DFT results

* InGaZnO4 in the amorphous phase, O atom (bonded to 2 Ga and 1 Zn; 3.84 Å from the defect) at interstitial H (charge -1; as a hydroxyl; nearest metals Zn at 2.3 Å, Zn at 2.5 Å, Zn at 2.6 Å, In at 2.7 Å and Ga at 3.3 Å): LAK on r²SCAN geometries (remark: such values missed their lab check; a learned potential made the glass; it may ionize in a larger cell; metals trap two of the electrons, and in HSE06 such forms are almost never as stable as charge +1) C_Q(¹⁷O) 5.26 MHz
* amorphous SiO2 with 4.1 OH per 100 Å² of surface, reaction Ru(PhEt)(Et-chd) → Ru(PhEt)* + Et-chd (Ru(PhEt)(Et-chd) = (1-ethyl-1,4-cyclohexadiene)(ethylbenzene)ruthenium) at a full inhibitor layer of acetic acid (bound by AcOH + OH* → C2H3O2* + H2O; 3.4 per nm²), 1.45 nm² cell, gas at 10 Pa: transition-state theory on r²SCAN+rVV10 (remark: not checked against measurements; from a constrained structure, not a true saddle; one patch of a glass that a learned potential made; the constraint may raise the top; the slab has a lower form; the true top may be higher; with estimated vibrations) log10 of the pre-exponential factor for the reaction from the adsorbed state in s⁻¹ at 250 °C 13.1, log10 of the forward rate constant from the adsorbed state (s⁻¹) at 250 °C -16.9
* initial complex formed by GaF3 and SiH4 en route to Ga(SiH3)F2 and HF via gas-phase silylation, singlet: r²SCAN-D4//ωB97X-D3(BJ) (remark: not checked against measurements) enthalpy change from the free reactants at 298 K -36.8 kJ/mol
* adsorbed SiClF2 on Ni–Si-terminated NiSi(010) (lattice constants ordered b < a < c): rev-vdW-DF2 (remark: this method missed its lab check) formation energy relative to HF(g), SiH4(g), HCl(g) and H2(g) -4.18 eV